Simulation summary

Q: What does r2SCAN on r2SCAN+rVV10 geometries give for a vacuum-separated HfO2 (011) slab containing 8 cation planes and constructed from the non-centrosymmetric orthorhombic structure (space group Pca2_1) (polar axis ∥ c, 1 (3 O → 2 N)/37 Å² per face) (remark: not checked against measurements; includes the effect of the field from its faces' net charge; rough, as the bare film leaves this phase)?
A: The substitution energy relative to the bare film per 3 O replaced with 2 N, with NH3 as reactant and H2O as product (negative if favourable) is 5.236 eV.

Q: What does PBEsol on r2SCAN+rVV10 geometries give for a vacuum-separated ZrO2 (001) slab containing 2 cation planes and constructed from the non-centrosymmetric orthorhombic structure (space group Pca2_1) (polar axis ∥ c, H2O coverage of 2 per 27 Å² cell on each face, face signs from as-cut P) (remark: the same calculation in r2SCAN+rVV10 missed its lab check; the film left that phase as it relaxed, and what it became depends on the search; rough, as the bare film leaves this phase)?
A: The energy of adsorption on the initially bare film, per H2O (negative when energetically favoured) is -1.262 eV.

Q: What does r2SCAN on r2SCAN+rVV10 geometries give for a vacuum-separated Hf0.5Zr0.5O2 (001) slab containing 6 cation planes and constructed from the non-centrosymmetric orthorhombic structure (space group Pca2_1) (c-axis polarization, alternating hafnium and zirconium planes, uptake of 1 NH2⁻ per 26 Å² on the positive face and as many H⁺ on the negative face) (remark: not checked against measurements; rough, as the bare film leaves this phase)?
A: The NH3 adsorption energy per pair of charges placed on the faces, relative to the clean slab (negative if exothermic) is -0.447 eV.